Calculated properties

Crystal & Case & Method & Remark & Mean ICOHP of the intact back bonds to Ge, Si before the modification (surface Ge bonded to 1 H of the added atoms) [eV] & Mean ICOHP of the intact back bonds to Ge, Si after the modification (surface Ge bonded to 1 H of the added atoms) [eV] \\
\hline
Si0.5Ge0.5(100)-(2×1), with one H on each dimer atom, after adsorbing 1.6 HF per nm² & 1.23 nm² cell & r²SCAN+rVV10 & a rebuilt layer, which a real surface needn't reach; from a provisional projection; one random arrangement of the alloy & -5.25 & -5.33 \\